Simulation summary

bare (10-10) face of AlN, surface N atom (bonded to 3 Al, and to Si of the adsorbate; 0.1 Å above the adsorbate-free surface's top heavy atom) beside intact adsorbed SiH2I2, areal coverage of 1.08 per square nanometer / r2SCAN on r2SCAN+rVV10 geometries (remark: at best metastable, as a reacted form is lower) / net Bader charge of the nitrogen atom in the ground state: -2.36 e / Q_Bader of N (final state, incl. core-hole charge): -1.77 e
β-Si3N4(0001) slab terminated by 6.0 NH2 and 6.0 NH per square nanometer of surface, N atom (in C2H10N3Si; bonded to H, N and Si) of the adsorbed product of the step N-SiH(NMe2)2* + N2H4 → N-SiH(NMe2)(NHNH2)* + HNMe2 (earlier: SiH(NMe2)3 binds at N-H and loses NMe2 as HNMe2), areal coverage of 0.67 per square nanometer / r2SCAN on r2SCAN+rVV10 geometries (remark: the product may have lower forms) / net Bader charge of the nitrogen atom in the ground state: -1.20 e / Q_Bader of N (final state, incl. core-hole charge): -1.06 e / gain in QTAIM electron population of the adsorbate due to the core hole (exaggerates the charge transfer): 0.12
hexagonal gallium nitride, N vacancy paired with Ga-site Be (V(N)–Be(Ga)), net charge 0 e / r2SCAN (remark: the vacancy's electrons may be shared out unevenly) / q_Bader(N) averaged over 3 atoms 2.2 Å from the defect center: -1.80 e / q_Bader(Ga) averaged over 3 atoms 2.5 Å from the defect center: 1.21 e / q_Bader(N) for one atom 3.3 Å from the defect center: -1.60 e / q_Bader(N) averaged over 4 atoms 3.4 Å from the defect center: -1.60 e / q_Bader(Ga) averaged over 3 atoms 3.8 Å from the defect center: 1.60 e / q_Bader(N) for one atom 4.0 Å from the defect center: -1.62 e
hydroxylated anatase TiO2(001), with 4.7 terminal OH per nm², N atom (in C12H30N3Ti; bonded to 2 C and Ti; one of 3 alike) of the adsorbed product of the step O-H* + Ti(NEt2)4 → O-Ti(NEt2)3* + HNEt2, coverage 0.78 per nm² / r2SCAN on r2SCAN+rVV10 geometries (remark: the real surface's full reconstruction is left out; the product may have lower forms) / net Bader charge of the nitrogen atom in the ground state: -1.22 e / Q_Bader of N (final state, incl. core-hole charge): -1.18 e / gain in QTAIM electron population of the adsorbate due to the core hole (exaggerates the charge transfer): 0.13